Simulation summary

Compound; Case; Functional; Remark; Bader charge on Cr for defect charge state q = -2 [e]
alpha-Si₃N₄; Crᵢ defect; DFT (r2SCAN); this charge state isn't settled; 0.06